When Ta2Al3In in Fmmm is calculated with PET-MAD-S 1.6 (machine-learned potential) (remark: without LO-TO splitting), the highest zone-center phonon is 334 cm-1.
We ran vdW-DF2 on YAuS2 in P2/m (remark: doubtful: it relaxed to a cell whose proportions differ from the given one's by over 8%) and found that its volume is 26 Å³/atom.
When ordered In0.2Ga0.4Al0.4Sb in Imm2 is calculated with r2SCAN, the formation energy is -0.2 eV/atom.
We ran Stillinger-Weber (force field) on Cd3Zn3S4Te2 in P3m1 (remark: without LO-TO splitting) and found that its highest zone-center phonon is 438 cm-1.
When Mo2IrSi3 in P4/mmm is calculated with vdW-DF-cx, the density of states within about 0.2 eV of the Fermi level is 0.635 states/eV per atom.
When Ga2Al2BP5 in R3m is calculated with HSE06, the calculated smallest direct gap is 1.583 eV.
When Ti2HfSb in P4/mmm is calculated with PBEsol, the volume is 19 Å³/atom.
We ran PBEsol on wurtzite GaSb and found that its volume is 29 Å³/atom.